First-principles data

r²SCAN with HSE06 band edges gives an In_Ba center in BaIn2O4 (P2_1/m, No. 11) (remark: further charges may be stable) a spectral width of the emission at T = 300 K (h⁺ capture, initial q = -1) of 0.60 eV.
r²SCAN with HSE06 band edges gives Sn vacancy in Zn2SnSiN4 (Pmn21) a spectral width of the emission at T = 300 K (h⁺ capture, initial q = +1) of 0.52 eV.
r²SCAN with HSE06 band edges predicts that a Ge_Mg center in Mg2Ge3O8 (C2/m, No. 12) (remark: further charges may be stable) has a spectral width of the emission at T = 300 K (h⁺ capture, initial q = 0) of 0.73 eV.
r²SCAN with HSE06 band edges gives a F_Se center in CdBe2Se3 (Fdd2, No. 43) (site 16b at 0.03 0.42 0.62) (remark: further charges may be stable) a spectral width of the emission at T = 300 K (h⁺ capture, initial q = -1) of 0.40 eV.
r²SCAN with HSE06 band edges gives a V_O center in Ba3Hf2O7 (I4/mmm, No. 139) (site 2b at 0 0 0.5) (remark: further charges may be stable) a spectral width of the emission at T = 300 K (h⁺ capture, initial q = +1) of 0.57 eV.
r²SCAN with HSE06 band edges predicts that a Ga_i center in La3GaO6 (Cmc2_1, No. 36) (remark: further charges may be stable) has a spectral width of the emission at T = 300 K (h⁺ capture, initial q = +1) of 0.67 eV.
DFT-HSE06 gives a F_O center in HfZrO4 (P2_1, No. 4) (site 2a at 0.43 0.14 0.37) a spectral width of the emission at T = 300 K (h⁺ capture, initial q = 0) of 0.62 eV.
r²SCAN with HSE06 band edges predicts that a Nb_Zr center in Ba2PtZrO6 (Fm-3m, No. 225) (remark: further charges may be stable) has a spectral width of the emission at T = 300 K (h⁺ capture, initial q = 0) of 0.68 eV.
r²SCAN with HSE06 band edges predicts that a Li_Mg center in MgMoO4·H2O (P-1, No. 2) has an emission linewidth at 300 K for electron capture by the 0 charge state of 1.16 eV.
r²SCAN+rVV10 with HSE06 band edges predicts that a V_P center in CdSnP2 chalcopyrite has an emission linewidth at 300 K for electron capture by the +1 charge state of 0.24 eV.
r²SCAN with HSE06 band edges predicts that a Mo_Er center in ErMoO4Cl (C2/m, No. 12) has an emission linewidth at 300 K for electron capture by the +1 charge state of 0.54 eV.
r²SCAN with HSE06 band edges gives a Dy_Sc center in ZnSc2O4 spinel an emission linewidth at 300 K for electron capture by the +1 charge state of 0.55 eV.